Computed values

crystal  symmetry  case  theory  shortest Si-C distance (among the unstrained crystal's neighbours, at the highest stress) [Å]  longest Si-C distance (among the unstrained crystal's neighbours, at the highest stress) [Å]
hexagonal silicon carbide (SiC)  P6<sub>3</sub>mc  6H, tensile loading ∥ [2-1-10], uniaxial stress state  r²SCAN  1.85  2.21